Computed values

CCSD(T)//ωB97X-D3(BJ) gives gaseous ZrCl2Br (name: bromodichlorozirconium) a vertical ionization energy of 8.00 eV. r2SCAN-D4//ωB97X-D3(BJ) gives gaseous MgH (name: magnesium monohydride) (remark: not checked against measurements) a vertical ionization energy of 7.10 eV, an adiabatic ionization energy of 7.09 eV, a vertical electron affinity of 0.64 eV, an adiabatic electron affinity of 0.72 eV and an anion vertical detachment energy of 0.75 eV. CCSD(T)//ωB97X-D3(BJ) predicts that gaseous dmp (name: 3-dimethylaminopropyl radical) (remark: not checked against measurements) has a vertical ionization energy of 8.09 eV, an adiabatic ionization energy (the cation is rearranged) of 4.92 eV and an anion vertical detachment energy of 0.48 eV. r2SCAN-D4//ωB97X-D3(BJ) predicts that gaseous PO(OH)2 (name: dihydroxooxophosphorus) (remark: not checked against measurements) has a vertical ionization energy of 9.49 eV, an adiabatic ionization energy of 8.18 eV, a vertical electron affinity of 1.09 eV, an adiabatic electron affinity of 2.11 eV and an anion vertical detachment energy of 2.96 eV. B2GP-PLYP-D3(BJ)//ωB97X-D3(BJ) gives gaseous GeI2 (name: diiodogermylene) a vertical ionization energy of 8.89 eV. B2GP-PLYP-D3(BJ)//ωB97X-D3(BJ) gives gaseous PdS (name: palladium monosulfide) (remark: not checked against measurements) a vertical ionization energy of 8.79 eV, an adiabatic ionization energy of 8.80 eV, a vertical electron affinity of 1.86 eV, an adiabatic electron affinity of 1.86 eV and an anion vertical detachment energy of 1.88 eV. B2GP-PLYP-D3(BJ)//ωB97X-D3(BJ) gives gaseous InMeCl2 (name: dichloro(methyl)indium) (remark: not checked against measurements) a vertical ionization energy of 10.70 eV, an adiabatic ionization energy of 9.86 eV, a vertical electron affinity of 0.27 eV, an adiabatic electron affinity of 1.59 eV and an anion vertical detachment energy of 2.60 eV. PBE0-D3(BJ)//ωB97X-D3(BJ) predicts that gaseous HfCl(OH)2 (name: chlorodihydroxohafnium) (remark: not checked against measurements) has a vertical ionization energy of 7.18 eV, an adiabatic ionization energy of 6.88 eV, a vertical electron affinity of 0.53 eV, an adiabatic electron affinity of 0.70 eV and an anion vertical detachment energy of 1.19 eV.